compound  space group  system  method  remark  result
hexagonal Si2CGe  P6_3mc  Ga_Si defect (3-fold site), 6.25% Ga  GGA-PBEsol  doubtful  lattice parameter c 11.94 Å; ΔV_atom/V_atom 1.230 %
(11-20)-oriented rhombohedral RbSbF6 surface  R-3  7.7 Å film  r²SCAN  -  ionization potential (IP) 10.21 eV
TiB  Pnma  Hf substituting for Ti, 1 in 16  r²SCAN  -  substitution energy E_sub 0.52 eV
orthorhombic Mg3CdN2I2  Cmm2  -  GGA-PBEsol  -  heat of formation -0.58 eV/atom
rhombohedral Ba2LaTaO6  R-3  Ta_i^{0} defect, 30-atom cell  RPBE  -  theoretical maximum bandgap in the neighbourhood of the Fermi energy 1.986 eV; theoretical gap between the highest occupied and lowest unoccupied levels 0.280 eV
monoclinic SnGeSi4O12  C2  -  GGA-PBE  -  electron effective mass 0.63 m0
(010)-oriented orthorhombic TaNb2CN2 surface  Immm  8.8 Å film  DFT-LDA  -  average nearest-neighbour interatomic distance 2.134 Å; slab thickness between the outermost nuclei 6.960 Å; minimum atomic pair distance r_min 2.063 Å
hexagonal ZrTi2C  P6_3/mmc  -  PW91  doubtful: it includes the strain energy of another functional's geometry  heat of formation -0.48 eV/atom
alpha-Si3N4  -  O_N defect (site 2 of 4), 1 in 16  GGA-PBE  -  a-axis lattice constant 7.882 Å; lattice parameter c 5.647 Å; average distance from the impurity site to the 3 nearest atoms 1.834 Å; ΔV_atom/V_atom 1.467 %
In3Ga2P3As2  R3m  -  PET-OMat-S (machine-learned potential)  -  mean atomic volume 25.4 Å³ per atom
trigonal TiNbAlC  P-3m1  V_Ti^{0} defect, 32-atom cell  GGA-PBEsol  -  density of states within about 0.4 eV of the Fermi energy 0.522 states/eV per atom
(11-20)-oriented rhombohedral VSiC2 surface  R3m  9.2 Å film  DFT-LDA  -  density of states within about 0.2 eV of the Fermi energy 0.463 states/eV per atom
ilmenite-type MnSnO3  R-3  neutral O vacancy, 40-atom cell  GGA-PBE  -  net spin magnetisation per cell 0.000 μB; highest spin moment of any atom 4.051 μB
rhombohedral YAg3AuIn  R3m  -  GGA-PBE  doubtful: it includes the strain energy of another functional's geometry  heat of formation -0.27 eV/atom
(110)-oriented alpha-Fe surface  -  9.8 Å film  GGA-PBE  -  magnetization M 2.38 μB per atom
tetragonal Ba2Sr2HfNbTi2O12  P-4m2  -  GGA-PBEsol  -  heat of formation -3.20 eV/atom